Crystal & System & Functional & Remark & Binding energy offset of the hafnium 4f7/2 photoemission peak from the substrate's own peak [eV] \\
\hline
a-HfO2 (6.7 OH/nm²) & surface Hf atom (bonded to 6 O, and to F of the adsorbate; 3.1 Å below the adsorbate-free surface's top heavy atom) beside intact adsorbed CF2, 0.84 nm⁻² coverage & PBEsol ΔSCF on r2SCAN+rVV10 geometries & its lab check passed, but had no case like this; one small patch, and a learned potential made the glass; partly dissociated, with a bond stretched by over 18%; at best metastable, as a reacted form is lower; a bond of the surface opens; less sure for a transition metal in a compound & 0.41 \\